{"formula": "Ta4Nb4SiCN4", "sg": "C222", "xc": "PBE", "remark": "doubtful: it includes the strain energy of another functional's geometry", "energy of mixing ΔE_mix (reference states: Ta₂Nb₂CN₂ and Ta₂Nb₂SiN₂, both in space group I-4m2) [meV/atom]": -6.943}